At the PBEsol level, Mn2HfTeO8 (Cmmm) (spin polarisation off) shows an average volume per atom of 11 Å³/atom.